Computed values

Formula & System & Theory & Remark & Result \\
\hline
amorphous InGaZnO4 (cooled at 270 K/ps) & O atom (neighbours Zn at 2.01 Å (which has 4 O), Zn at 2.05 Å (4 O), Zn at 2.05 Å (4 O), In at 2.19 Å (6 O)), defect-free, quenched sample 5, 1 eV broadening, energy scale calibrated to ZnO's measured peak & r2SCAN with a full core hole & not checked against measurements; a learned potential made the glass & peak cross-section of the O K-edge absorption (1st of 4 peaks) 0.86 Mb; peak cross-section of the O K-edge absorption (2nd of 4 peaks) 0.83 Mb; peak cross-section of the O K-edge absorption (3rd of 4 peaks) 0.54 Mb; peak cross-section of the O K-edge absorption (4th of 4 peaks) 0.38 Mb \\
amorphous indium zinc oxide with an atomic In:Zn ratio of 5:1 & O atom (neighbours Zn at 1.93 Å (which has 5 O), In at 2.10 Å (5 O), In at 2.14 Å (6 O)), sample 3, generated by quenching, no defect introduced, smeared by 1 eV, energy axis anchored to the peak position measured for ZnO & r2SCAN with a full core hole & not checked against measurements; a learned potential made the glass & peak cross-section of the O K-edge absorption (1st of 2 peaks) 1.03 Mb; peak cross-section of the O K-edge absorption (2nd of 2 peaks) 0.54 Mb \\